| Compound | System | Theory | Remark | Passivation reaction energy (negative if exothermic) exchanging atoms with α-rhombohedral B and Si (Fermi level at mid-gap of Si) [eV] |
|---|---|---|---|---|
| B_Si at a Si dangling-bond site backed by three Si atoms near the Si(001)/Al2O3 interface | depth 0.9 Å in the Si, upper (001) face against Al2O3, interface 1 | HISS | one site in one model; not checked against measurements | 0.37 |